Q: What does r2SCAN ΔSCF on r2SCAN+rVV10 geometries give for a Cl atom (bonded to Mo; Cl-Mo 2.24 Å) of intact adsorbed MoOCl4 on dried amorphous SiO2, with strained, exposed Si and 1.4 free OH per nm² (coverage 0.69 per nm²) (remark: not checked against measurements; one small patch, and a learned potential made the glass; the surface is metastable, as it has a lower form; at best metastable, as a reacted form is lower)?
A: The Cl 2p3/2 BE shift, initial-state part (reference: Cl bonded to Mo in gas-phase MoOCl4) is 1.08 eV.

Task: estimate the RPBE//r2SCAN+rVV10 result for the reaction MoOCl4 → MoOCl3* + Cl* on clean cobalt (0001) surface (0.84 nm² supercell) (remark: r2SCAN+rVV10 missed its lab check on barriers; a lower path may exist; its electronic state is in doubt; the adsorbed molecule has a nearly broken bond).
Answer: energy barrier with respect to the adsorbed state 0.11 eV

Task: estimate the r2SCAN+rVV10 result for the reaction Si-CH3 + H2 → Si-H + CH4 of one molecule with one Si-CH3 bond in amorphous carbon-doped silicon oxide (SiCOH) with a methyl/Si molar ratio of one third (represented by Si30C10O55H30) (a single typical 1.83 Å bond between the attacked Si (bound to 3 O, 1 C) and the leaving C (bound to 3 H, 1 Si, angles to the bond 110°, 111°, 112°)) (remark: this method missed its lab check on reaction energies; the glass is a bond-switching model).
Answer: Δ_rG at 25 °C and gas partial pressures of 1 bar each, with the by-product released as a gas 0.06 eV, Δ_rG at 400 °C and gas partial pressures of 1 bar each, with the by-product released as a gas 0.04 eV and Δ_rG at 900 °C and gas partial pressures of 1 bar each, with the by-product released as a gas 0.06 eV

Q: What does DFT-HSE06 give for the F_O defect in a-In-Ga-Zn-O with a cation ratio of In:Ga:Zn = 2:1:2 (O position with first-shell Zn at 2.00, 2.10 Å and In at 2.15, 2.18 Å in the undefected host, E_F at the CB minimum, (1/2)F2 and (1/2)O2 as energy references) (remark: a learned potential made the glass; not checked against measurements; one site in one model)?
A: The E^f (q = +1) is -1.18 eV.

Q: What does harmonic transition-state theory on r2SCAN+rVV10//rev-vdW-DF2 give for Ti(C2H5)F3* → TiF3* + C2H5* on Al-terminated Al3Ti(110) (remark: the same calculation in rev-vdW-DF2 missed its lab check on barriers)?
A: The log10(k_1/s⁻¹), forward step, T = 200 °C is 4.1, the log10(k_1/s⁻¹), forward step, T = 300 °C is 5.8 and the log10(k_1/s⁻¹), forward step, T = 400 °C is 7.1.

Task: estimate the PBEsol (partly with r2SCAN force constants) + T-matrix and Boltzmann transport result for boron replacing nitrogen (B_{N}) in wurtzite aluminum nitride in P63mc, no. 186 (1E20 defects/cm3 of charge +4, B shifted off its lattice site (interstitial-like, adjacent vacancy), no phonon scattering by carriers, direction-averaged) (remark: the same calculation in r2SCAN missed its lab check on dopants that give free carriers; the defect's scattering is probably a little low).
Answer: relative reduction in κ_ph (300 K) 68 % and added lattice thermal resistivity Δ(1/κ_L) at room temperature 6.9 m K/kW

Q: What does harmonic transition-state theory on optB88-vdW//rev-vdW-DF2 give for the elementary step SiI3* + * → SiI2* + I* on Mo3Si(110) with Si termination (remark: the same calculation in rev-vdW-DF2 missed its lab check on barriers)?
A: The log10(k_1/s⁻¹), forward step, T = 200 °C is 10.9, the log10(k_1/s⁻¹), forward step, T = 300 °C is 11.3, the log10(k_1/s⁻¹), forward step, T = 400 °C is 11.5 and the log10 k_b (s⁻¹ per site, unit coverages) at 300 °C is 9.8.

Q: What does ωB97M-V/SMD//B3LYP-D4 with no outer waters give for [Ta(C4H3O6)(OH)3]⁻ dissolved in water (distorted octahedral, singlet, ligand bound by 1 alcohol O and 2 carboxyl O, protonated at alcohol O; ligand, in any protonation state: L-tartrate)?
A: The Wiberg bond order from Ta to the ligand's alcohol O is 0.77, the Wiberg bond order, Ta–carboxyl O (minimum) is 0.41, the highest Wiberg bond index for coordination of the ligand's carboxyl oxygen to tantalum is 0.45, the lowest Ta–OH Wiberg bond index is 0.91 and the maximum Ta–OH Wiberg bond index is 0.94.

Task: estimate the a collision-limit estimate on r2SCAN-D4//PBE0-D3(BJ) result for the gas-phase reaction Hf(OMe)3(OtBu) → Hf(OMe)3 + OtBu (remark: not checked against measurements).
Answer: common logarithm of an upper bound on the high-pressure-limit rate constant in s⁻¹ at 200 °C -30.8, common logarithm of an upper bound on the high-pressure-limit rate constant in s⁻¹ at 300 °C -21.6 and common logarithm of an upper bound on the high-pressure-limit rate constant in s⁻¹ at 400 °C -15.1

Q: What does transition-state theory on r2SCAN+rVV10 give for the reaction O-H* + MoO2Cl2 → O-MoO2Cl* + HCl (first ligand exchange) on GaN(0001), with OH on three in four of the top Ga atoms and H2O on the rest (1.05 nm² surface cell) (remark: this method missed its lab check on barriers; a higher saddle may lie on the way; a lower path may exist; other bonds change too; the polar slab has an unscreened field)?
A: The log10 of the reaction rate per free site in s⁻¹ from the gas at 1 Torr and 300 °C is -3.4, the log10 of the reaction rate per free site in s⁻¹ from the gas at 1 Torr and 400 °C is -2.9, the log10 of the rate coefficient in s⁻¹ for crossing the barrier out of the adsorbed state at 100 °C is -9.1, the log10 of the rate coefficient in s⁻¹ for crossing the barrier out of the adsorbed state at 200 °C is -4.4, the log10 of the rate coefficient in s⁻¹ for crossing the barrier out of the adsorbed state at 300 °C is -1.3 and the log10 of the rate coefficient in s⁻¹ for crossing the barrier out of the adsorbed state at 400 °C is 0.9.

Task: estimate the DFT-r2SCAN result for H at an interstitial site in a-InGaZnO4 (S2 (168-atom structural model)) (remark: a learned potential made the glass; not checked against measurements; the RPA puts such levels lower in energy).
Answer: +1/-1 charge-state transition level measured downward from the CBM (each charge at its preferred site, non-hydride configurations excluded at -1) -0.96 eV

Task: estimate the r2SCAN+rVV10//rev-vdW-DF2 result for the reaction CH3N(CH3)CH2CN(CH3)CH3* + O* → CH3N(CH2)CH2CN(CH3)CH3* + OH* on the Ni(111) surface (remark: not checked against measurements).
Answer: ΔE_rxn (species adsorbed separately) -0.02 eV